Computed values

[r²SCAN] c-zirconium(IV) nitride, ε_biax = +1% in the (110) plane (remark: without LO-TO splitting): highest zone-center phonon = 673 cm⁻¹
[GGA-PBEsol] LiMgZrAu [#216]: lowest optical phonon at the zone centre (negative if imaginary) = 145.6 cm⁻¹